At the DFT-HSE06 level, CZSiS (space group Pc) (under uniaxial strain of -1% in the [100] direction) shows a longest Cu bond length in the first coordination shell of 2.373 Å.
At the DFT-r2SCAN level, Cu2CoS3 (space group Pmmn) shows a longest Cu bond length in the first coordination shell of 2.299 Å.